Calculated properties

Ge(100)-(2×1), with one H on each dimer atom, etch step (*Ge)2(*GeH)Ge• + SF4(g) → (*Ge)2(*GeH)GeF + SF3(g) (the dangling bond taking F from SF4), 1.28 nm² cell by transition-state theory on rev-vdW-DF2//r2SCAN+rVV10 (remark: r2SCAN+rVV10 missed its lab check on barriers; semilocal DFT tends to lower or remove radicals' barriers) → log₁₀ of the barrier-crossing rate (s⁻¹ per free site) from the gas phase at 25 °C and 1 Torr 2.9, log₁₀ of the barrier-crossing rate (s⁻¹ per free site) from the gas phase at 250 °C and 1 Torr 2.5, log₁₀ of the barrier-crossing rate (s⁻¹ per free site) from the gas phase at 600 °C and 1 Torr 2.5, log10(k/s⁻¹) for barrier crossing from the adsorbed state at 25 °C 7.0, log10(k/s⁻¹) for barrier crossing from the adsorbed state at 250 °C 9.5, log10(k/s⁻¹) for barrier crossing from the adsorbed state at 600 °C 10.9
4H-SiC(000-1) with a monolayer of H (one on each outermost C atom), etch step (*Si)3CH + H(g) → (*Si)2CH2 + *Si• (H• breaking the C-Si back bond, from the C side), 0.98 nm² cell by transition-state theory on rev-vdW-DF2//r2SCAN+rVV10 (remark: r2SCAN+rVV10 missed its lab check on barriers; a lower path may exist; on the hexagonally stacked one of this polytype's two terraces; semilocal DFT tends to lower or remove radicals' barriers) → log₁₀ of the barrier-crossing rate (s⁻¹ per free site) from the gas phase at 25 °C and 1 Torr -9.3, log₁₀ of the barrier-crossing rate (s⁻¹ per free site) from the gas phase at 250 °C and 1 Torr -3.1, log₁₀ of the barrier-crossing rate (s⁻¹ per free site) from the gas phase at 600 °C and 1 Torr 0.2